DFT results

1. HfNbTiN3 (space group No. 107), on the lattice of HfZrTiN3: r2SCAN ρλ product along [001] 82.21 10⁻¹⁶ Ω m²
2. TiTaAl2 (space group No. 123): r2SCAN ρλ product along [001] 11.52 10⁻¹⁶ Ω m²
3. silver subfluoride (Ag2F) (space group P-3m1): r2SCAN ρλ product along [001] 100.7 10⁻¹⁶ Ω m²
4. γ-MoC: PBE ρλ product along [001] 18.19 10⁻¹⁶ Ω m²
5. LiAg (space group No. 129), 2 + 2 superlattice: PBEsol ρλ product along [001] 14.27 10⁻¹⁶ Ω m²
6. Ti2NbCN2 (space group No. 139), on the lattice of Ti2HfCN2: PBEsol ρλ product along [001] 16.15 10⁻¹⁶ Ω m²
7. LuNi2B2C (space group No. 139): PBEsol ρλ product along [001] 10.03 10⁻¹⁶ Ω m²
8. AlRh (space group No. 156): PBEsol ρλ product along [001] 20.59 10⁻¹⁶ Ω m²
9. Hf2Si (space group No. 140), on the lattice of Hf2Ge: r2SCAN ρλ product along [001] 11.86 10⁻¹⁶ Ω m²
10. NbSiAs (space group No. 129), +2% biaxial strain in the (001) plane, other dimensions held: PBEsol ρλ product along [001] 59.71 10⁻¹⁶ Ω m², strain-induced change in total energy 15.28 meV per atom, average in-plane stress (tensile positive) 7.259 GPa
11. Au5Pd (space group No. 155): r2SCAN ρλ product along [001] 11.33 10⁻¹⁶ Ω m²
12. Ni2Ga3 (space group No. 164): r2SCAN ρλ product along [001] 18.20 10⁻¹⁶ Ω m²